[DFT (LDA)] post-perovskite CaPtO3, +1.5% shear strain between [100] and [010] (remark: doubtful: the differences between the cells may be largely numerical noise or rounding): electron band mass = 1.03 m_e
[DFT-PBEsol] RbSeO2F (P2_1/m) (remark: doubtful): electron band mass = 1.07 m_e
[HISS] C10H4Br2N4S4 (P21/c), at 2 GPa: electron band mass = 1.36 m_e
[SOGGA] CaTl2Se2O8 (R-3m), on the lattice of SrTl2Se2O8: electron band mass = 0.60 m_e
[DFT-HSE06] CuInSi2O6 (R3), +1% biaxial strain in the (0001) plane, other dimensions held: electron band mass = 0.36 m_e
[optPBE-vdW] GeP2O6F2 (P-3), on the lattice of SnP2O6F2: electron band mass = 0.86 m_e
[DFT-PBEsol] K2Sb2SSe3 (P1): electron band mass = 0.36 m_e
[HISS] NaCN (Cc), at 0.5 GPa: electron band mass = 0.81 m_e
[DFT-r2SCAN] KLaSn2O6 (I-42m), +1% biaxial strain in the (001) plane: electron band mass = 0.33 m_e
[SCAN+rVV10] LaCuOTe (P4/nmm): electron band mass = 0.41 m_e
[r²SCAN+D3(BJ)] HgO (P3221), -1% uniaxial strain along [11-20]: electron band mass = 2.16 m_e
[DFT-HSE06] SrCuSeF (P4/nmm): electron band mass = 0.27 m_e
[DFT (LDA)] C6Cl6 (P2_1/c), +1% biaxial strain in the (100) plane (remark: doubtful): electron band mass = 4.63 m_e
[DFT-PBEsol] MgTl2SiTeSe3 (Cm): electron band mass = 0.27 m_e
[GLLB-SC] LiAgIn2Se4 (I-4), +1% biaxial strain in the (100) plane: electron band mass = 0.16 m_e
[GLLB-SC] BeCd3S4 (I-42m): electron band mass = 0.22 m_e
[mBJ] Ba2MgN6C6O6 (R-3): electron band mass = 2.00 m_e
[DFT-r2SCAN] CdLi2SiTe4 (I-42m) (remark: doubtful): electron band mass = 0.26 m_e
[DFT-PBEsol] NaLiGeTeO6 (R3): electron band mass = 0.48 m_e
[rev-vdW-DF2] β-PbO, +1.6% uniaxial strain along [001], other dimensions held: electron band mass = 0.33 m_e
[DFT-PBEsol] Cs2PdF3I (Amm2) (remark: doubtful): electron band mass = 1.25 m_e
[DFT-r2SCAN] SrPtTeO6 (P312): electron band mass = 2.54 m_e
[DFT-r2SCAN] CsOsF6 (R-3m), +0.5% uniaxial strain along [1-100] (remark: doubtful): electron band mass = 5.46 m_e
[DFT-r2SCAN] Cu3AgTiTe4 (I222), -2.4% biaxial strain in the (001) plane: electron band mass = 0.80 m_e